| Compound | Space group | Method | Permittivity at 633 nm (ε1) | Permittivity at 633 nm (ε2) |
|---|---|---|---|---|
| YPd₈Ga₄ | I4/mmm | DFT (r2SCAN) | -5.7 | 17 |
| Mn₂TiGe | Fm3̄m | DFT (r2SCAN) | 0.46 | 20 |